| crystal | case | functional | remark | result |
|---|---|---|---|---|
| Ru(0001)-p(2×2)-O (θ = 1/4, hcp sites) | Ru atom (in C8H10O2Ru; bonded to 6 C, and to 2 Ru of the surface) of the adsorbed product of the step Ru(dmbd)(CO)3 → Ru(dmbd)(CO)2* + CO* (dmbd = 2,3-dimethylbutadiene), adsorbed at an areal density of 0.99/nm² | PBEsol ΔSCF on r²SCAN+rVV10 geometries | its lab check passed, but had no case like this; the product may have lower forms; less sure for a transition metal in a compound | core-level Ru 3d5/2 binding energy (from the Fermi level, calibrated to one measured line) 279.99 eV; core-level Ru 3d5/2 binding-energy shift (relative to the substrate's own line) 0.00 eV |
| doubly H-occupied O vacancy in a-InGaZnO4 (quench rate 3×10¹² K/s) | mean over sites, EF = Ec, versus ½O2 and ½H2 | HSE06 hybrid DFT | a learned potential made the glass; not checked against measurements | formation energy (charge +2) 2.87 eV; formation energy (charge 0) 3.91 eV |
| Si-I | defect pair of a C interstitial and a F interstitial, charge 0, spin 1/2, about Cs symmetry, nucleus: Si with 1 F at 1.66 Å, 1 C at 1.79 Å and 2 Si at 2.31 Å, 1.79 Å from the atom with the most spin | r²SCAN on HSE06 geometries | sensitive to the k-mesh; the isotropic part lacks core polarization | isotropic ²⁹Si hyperfine coupling a 34.0 MHz; axial ²⁹Si hyperfine coupling b (A∥ = a + 2b) -0.57 MHz |
| slab model of the orthorhombic Pca21 HfO2 (010) surface (free-standing, 2 cation layers) | polar axis ∥ c, double-sided H2O adsorption at 2 per 26 Å² per face | r²SCAN+rVV10 | not checked against measurements; sensitive to the arrangement of H | magnitude of the difference between its faces' vacuum levels 0.00 eV; change in ionisation energy from the bare film (from the bulk band edge, mean of both faces) -0.47 eV |